Calculated properties

- hexagonal YRh3B2 (P6/mmm, No. 191), sulfur at the boron position, substitution level 1/12: r²SCAN-L (remark: doubtful: it includes the strain energy of another functional's geometry) substitution energy 0.01 eV
- tetragonal La4PtZn3 (P4/mmm, No. 123), neutral antisite lanthanum on the zinc sublattice (14-fold site), 32-atom simulation cell, with respect to the elemental phases: MACE-MPA-0 (machine-learned potential) formation energy E_f 1.23 eV
- trigonal LaPdGa (P31m, No. 157), aluminum at the gallium position, substitution level 1/9: r²SCAN+SOC (remark: doubtful: it includes the strain energy of another functional's geometry) substitution energy 0.08 eV
- tetragonal Zr2AgIn (P4/mmm, No. 123), cadmium at the silver position, substitution level 1/8: r²SCAN substitution energy -0.16 eV